Calculated properties

a-HfO₂ with an OH site density of 6.7 sites/nm², reaction O-H* + HfCpCl3 → O-HfCl3* + CpH (HfCpCl3 = trichloro(cyclopentadienyl)hafnium) at a full inhibitor layer of acetylacetone (enol) (bound by Hacac + OH* → C5H7O2* + H2O; 3.3 per nm²), 1.19 nm² cell / rev-vdW-DF2//r2SCAN+rVV10 (remark: not checked against measurements; a surface atom is drawn up, over an unknown barrier; one patch of a glass that a learned potential made) / energy of the adsorbed products relative to the separated reactants: 0.44 eV / reaction energy to the fully separated products, referenced to the separated reactants: 0.86 eV
clean TiN (100) facet, reaction C2H5S* → C2H5* + S* at a full inhibitor layer of diethyl sulfide (bound by Et2S → C2H5S* + C2H5*; 2.2 per nm²), 1.78 nm² cell / rev-vdW-DF2//r2SCAN+rVV10 (remark: r2SCAN+rVV10 missed its lab check on layers' densities and losses; the products may lie far above their lowest places; the reference surface relaxed to a lower form) / ΔE_r (products adsorbed on the surface): 0.79 eV
amorphous SiO2 with 4.1 OH per nm², reaction O-H* + Mo(MeCp)(CO)2(NO) → O-Mo(CO)2(NO)* + MeCpH (Mo(MeCp)(CO)2(NO) = dicarbonyl(methylcyclopentadienyl)(nitrosyl)molybdenum) at a full inhibitor layer of (dimethylamino)trimethylsilane (bound by SiMe3(NMe2) + H* → SiC3H9* + C2H7N; 2.8 per nm²), 1.45 nm² cell / rev-vdW-DF2//r2SCAN+rVV10 (remark: not checked against measurements; one patch of a glass that a learned potential made; the slab has a lower form) / energy of the adsorbed products relative to the separated reactants: 1.50 eV / reaction energy to the fully separated products, referenced to the separated reactants: 1.27 eV
Ru (0001), bare, reaction HfCl4 → HfCl3* + Cl* at a full inhibitor layer of CF3C2H4SH (bound by CF3C2H4SH → C3H4SF3* + ½ H2; 5.7 per nm²), less one molecule per cell,, 1.57 nm² cell / optB88-vdW//r2SCAN+rVV10 (remark: not checked against measurements; the inhibitors move aside, over an unknown barrier; the reference layer relaxed to a lower form) / energy of the adsorbed products relative to the separated reactants: -0.49 eV